| Formula | Symmetry | Functional | Energy separation ΔE to the next valence band [eV] |
|---|---|---|---|
| triclinic C5H6Cl2GaN | P-1, #2 | r²SCAN+rVV10 | 0.00 |
| monoclinic ZnB2S4O16 | P21/c, #14 | DFT (r2SCAN) | 0.00 |
| tetragonal Li5CuO2S | P4/mmm, #123 | DFT (r2SCAN) | 0.00 |
| rhombohedral Rb4RuH6 | R-3c, #167 | DFT (r2SCAN) | 0.01 |
| rhombohedral AlSiTe | R-3m, #166 | r²SCAN+rVV10 | 0.84 |
| orthorhombic Cs2PdBr3Cl | Amm2, #38 | r²SCAN+rVV10 | 0.03 |
| C10H13N3O3 | P21 | r²SCAN+rVV10 | 0.00 |
| triclinic C11H10ClNO2S | P-1, #2 | r²SCAN+rVV10 | 0.01 |
| tetragonal CaAu2S2 | I41/amd, #141 | DFT (r2SCAN) | 0.00 |
| orthorhombic Sc2SnSe4 | Cmcm, #63 | DFT (r2SCAN) | 0.09 |
| monoclinic C10H12O3 | P21, #4 | r²SCAN+rVV10 | 0.00 |
| monoclinic C18H17BrN2O2 | P21, #4 | r²SCAN+rVV10 | 0.00 |
| orthorhombic Ge2TeSe | Pmc21, #26 | r²SCAN+rVV10 | 0.00 |
| monoclinic Ti2NiPdSn2 | Pm, #6 | DFT (r2SCAN) | 0.01 |
| amblygonite (LiAl(PO4)F) | - | DFT (r2SCAN) | 0.16 |
| cubic Na4BrCl3 | Pm-3m, #221 | DFT (r2SCAN) | 0.00 |
| triclinic C10H4O2S4 | P-1, #2 | r²SCAN+rVV10 | 0.32 |
| triclinic C10H8F2O2 | P-1, #2 | r²SCAN+rVV10 | 0.02 |
| orthorhombic Cs2LiInP2 | Ibam, #72 | r²SCAN+rVV10 | 0.10 |
| triclinic C6H24Cl6N3Sb | P-1, #2 | r²SCAN+rVV10 | 0.11 |
| trigonal KMgIrCl6 | P-31c, #163 | r²SCAN+rVV10 | 0.00 |
| Ag2ZrF6 | P42/mnm | DFT (r2SCAN) | 0.00 |
| Bi4V2O11 | Cm | DFT (r2SCAN) | 0.40 |
| tetragonal InGeSbO6 | P42nm, #102 | DFT (r2SCAN) | 0.29 |